ruthenium (Ru) (R-3m, no. 166) by DFT (PBEsol) -> D(E) averaged from about 0.2 eV below to about 0.2 eV above E_F 0.851 states/eV per atom, mean magnitude of the group velocity on the Fermi surface 5.484 10⁵ m/s
Sc5Sb4S (I4/mmm), (110) surface, 11.4 Å film by r2SCAN meta-GGA -> D(E) averaged from about 0.2 eV below to about 0.2 eV above E_F 0.256 states/eV per atom
HfN2Y (11-20) surface (R-3m, no. 166), 4.9 Å thick by optB88-vdW -> D(E) averaged from about 0.2 eV below to about 0.2 eV above E_F 0.528 states/eV per atom
iridium (Ir) (R-3m, no. 166) by SG4 -> D(E) averaged from about 0.2 eV below to about 0.2 eV above E_F 1.055 states/eV per atom, mean magnitude of the group velocity on the Fermi surface 5.388 10⁵ m/s
BiCuSr (11-20) surface (P-6m2, no. 187), 18.2 Å thick by r2SCAN meta-GGA -> D(E) averaged from about 0.2 eV below to about 0.2 eV above E_F 0.160 states/eV per atom
NiPd2Sn4 (10-11) surface (R-3m, no. 166), 14.4 Å thick by rMS-RPBEl -> D(E) averaged from about 0.2 eV below to about 0.2 eV above E_F 0.456 states/eV per atom
BaZn, (110)-cut slab, ≈11 Å thick, Ba → Ca substitution at the outermost Ba sites by r2SCAN meta-GGA -> D(E) averaged from about 0.2 eV below to about 0.2 eV above E_F 0.779 states/eV per atom
Co2Sc3Zr2, (001)-cut slab, around 15 Å in thickness, indices relative to the ordered structure's axes by rev-vdW-DF2 -> D(E) averaged from about 0.2 eV below to about 0.2 eV above E_F 1.307 states/eV per atom
CaLa4N4 (1 0 0) surface (I4/m, no. 87), 8.2 Å thick by WC -> D(E) averaged from about 0.2 eV below to about 0.2 eV above E_F 0.442 states/eV per atom
AlBTa (1 0 0) surface (Cmcm, no. 63), 9.9 Å thick by r2SCAN meta-GGA -> D(E) averaged from about 0.2 eV below to about 0.2 eV above E_F 0.533 states/eV per atom
Zr2Co2Al (P4/mbm), (100) surface, 3.4 Å film by HSE06 hybrid DFT -> D(E) averaged from about 0.2 eV below to about 0.2 eV above E_F 0.512 states/eV per atom
RuTi2W (1 1 0) surface (P4/mmm, no. 123), 8.7 Å thick by r²SCAN+SOC -> D(E) averaged from about 0.2 eV below to about 0.2 eV above E_F 1.165 states/eV per atom
AuInLaPd (11-20) surface (R3m, no. 160), 7.1 Å thick by r²SCAN+SOC -> D(E) averaged from about 0.2 eV below to about 0.2 eV above E_F 0.540 states/eV per atom
Sc4CP2 (Pbam), (010) surface, 15.5 Å film by HSE06 hybrid DFT -> D(E) averaged from about 0.2 eV below to about 0.2 eV above E_F 0.595 states/eV per atom
IrTi3 (0 1 0) surface (Immm, no. 71), 4.4 Å thick by DFT-LDA -> D(E) averaged from about 0.2 eV below to about 0.2 eV above E_F 1.754 states/eV per atom
La2Mg5Y (1 1 0) surface (I4/mmm, no. 139), 12.9 Å thick by MS-PBEl -> D(E) averaged from about 0.2 eV below to about 0.2 eV above E_F 0.982 states/eV per atom